{"compound": "diffused Ge junction (initial layer: 60 nm, Ga 3×10²⁰/cm³, substrate doping: Sb 1×10¹⁶/cm³, anneal: 0.5 s at 700 °C)", "method": "r²SCAN solubilities by mass action, with pair-diffusion equations", "active surface doping concentration [10¹⁹ cm⁻³]": 29.9}